(100) face of Si0.5Ge0.5 with a dimer reconstruction of 2×1 periodicity and one chemisorbed chlorine per dimer atom, recoil ejection of SiCl from the surface, kick 25° from the outward normal at a random open azimuth to the group SiCl as a whole, which has 3 Si-Ge bonds to the surface and whose Si lies 2.03 Å below the highest atom, 1.22 nm² cell at 0 K | r2SCAN (remark: not checked against measurements) | frozen-atom removal energy (to take neutral SiCl far away with every atom frozen): 5.61 eV
a-HfO2 carrying 6.7 OH nm⁻², 0.8 nm⁻² of which were then replaced by Br, recoil ejection of HfBr from the surface, HfBr recoiling as a unit along the outward normal, bound to the surface by 6 Hf–O bonds, its Hf initially 2.37 Å below the uppermost atom, 1.19 nm² supercell at 0 K | PBEsol on r2SCAN geometries (remark: not checked against measurements; a learned potential made the glass) | frozen-atom removal energy (to take neutral HfBr far away with every atom frozen): 20.78 eV
rearranged form of amorphous InGaZnO4 with OH, recoil ejection of OH from the surface, kick along the outward normal to the group OH as a whole, which has 2 O-Zn bonds to the surface and whose O lies 0.61 Å below the highest atom, 1.16 nm² cell at 0 K | PBEsol on r2SCAN geometries (remark: not checked against measurements; a learned potential made the glass) | frozen-atom removal energy (to take neutral OH far away with every atom frozen): 4.99 eV
NH2/NH-terminated a-Si3N4, reconstructed, then dosed with HF at 0.9 nm⁻², recoil ejection of SiF from the surface, SiF recoiling as a unit along the outward normal, bound to the surface by 3 Si–N bonds, its Si initially 2.60 Å below the uppermost atom, 1.16 nm² supercell at 0 K | r2SCAN+rVV10 on r2SCAN geometries (remark: not checked against measurements; a learned potential made the glass) | frozen-atom removal energy (to take neutral SiF far away with every atom frozen): 12.87 eV
(111)-oriented copper with 1.5 × 10¹⁴ sulfur atoms/cm² added to its bare surface, recoil ejection of CuS from the surface, kick along the outward normal to the group CuS as a whole with ligands that it shared with its neighbours, which has 9 Cu-Cu and 2 S-Cu bonds to the surface and whose Cu lies 1.60 Å below the highest atom, 0.66 nm² cell at 0 K | PBEsol on r2SCAN geometries (remark: the same calculation in r2SCAN missed its lab check on differences between elements' cohesive energies) | frozen-atom removal energy (to take neutral CuS far away with every atom frozen): 6.58 eV
MoS2 monolayer with S partially exchanged for Cl (1.4 × 10¹⁴ cm⁻²), recoil ejection of Cl from the surface, Cl knocked outward at 0° to the surface normal, no atom higher, 3 Cl-Mo bonds to the substrate, 1.40 nm² supercell at 0 K | HSE06 on r2SCAN geometries (remark: not checked against measurements) | frozen-atom removal energy (to take neutral Cl far away with every atom frozen): 2.80 eV
Cl/Si(111) with one Cl atop every surface Si atom, recoil ejection of Cl from the surface, highest-lying Cl (1 Cl-Si bond to the surface) kicked 50° from the outward normal at a random open azimuth, 1.15 nm² in-plane cell, 0 K | HSE06 on r2SCAN geometries (remark: the same calculation in r2SCAN missed its lab check on differences between elements' cohesive energies) | frozen-atom removal energy (to take neutral Cl far away with every atom frozen): 3.99 eV
fluorinated Al2O3(1-102) (α phase) with 8.2 terminal and 8.2 bridging F atoms/nm², recoil ejection of AlF from the surface, collective outward-normal kick to AlF, 3 Al-O and 2 Al-F surface bonds, Al 1.57 Å below the highest atom, 1.22 nm² cell, 0 K | r2SCAN (remark: not checked against measurements) | frozen-atom removal energy (to take neutral AlF far away with every atom frozen): 11.06 eV
HF/Ge(100) at a coverage of 4.7 HF per nm² (starting from the clean p(2×2) buckled-dimer surface), recoil ejection of F from the surface, F recoil perpendicular to and away from the surface, outermost site, 1 F–Ge surface bond, cell area 1.28 nm², 0 K | RPBE on r2SCAN geometries (remark: the same calculation in r2SCAN missed its lab check on differences between elements' cohesive energies) | frozen-atom removal energy (to take neutral F far away with every atom frozen): 4.89 eV
(100)-oriented molybdenum with 7.6 × 10¹⁴ chlorine atoms/cm² added to its bare surface, recoil ejection of MoCl2 from the surface, kick along the outward normal to the group MoCl2 as a whole with ligands that it shared with its neighbours, which has 9 Mo-Mo and 2 Cl-Mo bonds to the surface and whose Mo lies 2.03 Å below the highest atom, 0.79 nm² cell at 0 K | r2SCAN+rVV10 on r2SCAN geometries (remark: the same calculation in r2SCAN missed its lab check on differences between elements' cohesive energies) | frozen-atom removal energy (to take neutral MoCl2 far away with every atom frozen): 9.62 eV
(111)-oriented aluminum with 21.8 × 10¹⁴ oxygen atoms/cm² added to its bare surface, recoil ejection of AlO from the surface, kick along the outward normal to the entire AlO group with the ligands it shares with neighbours, 4 Al–Al, 3 Al–O and 2 O–Al surface bonds, Al 0.66 Å beneath the top atom, cell area 0.83 nm², 0 K | PBEsol on r2SCAN geometries (remark: the same calculation in r2SCAN missed its lab check on differences between elements' cohesive energies) | frozen-atom removal energy (to take neutral AlO far away with every atom frozen): 12.68 eV
reconstructed OH-terminated amorphous SiO2 surface with 0.7 HF/nm² added, recoil ejection of Si(OH)2 from the surface, Si(OH)2 recoiling as a unit along the outward normal, bound to the surface by 2 Si–O bonds, its Si initially 2.52 Å below the uppermost atom, 1.45 nm² supercell at 0 K | HSE06 on r2SCAN geometries (remark: not checked against measurements; a learned potential made the glass) | frozen-atom removal energy (to take neutral Si(OH)2 far away with every atom frozen): 10.83 eV
bare (10-10)-oriented GaN surface, recoil ejection of N from the surface, outward normal impulse on the nitrogen atom, bound to the surface via 4 gallium neighbors and recessed 0.91 Å from the highest atom, 0.99 nm² simulation cell at 0 K | r2SCAN+rVV10 on r2SCAN geometries (remark: not checked against measurements) | frozen-atom removal energy (to take neutral N far away with every atom frozen): 8.28 eV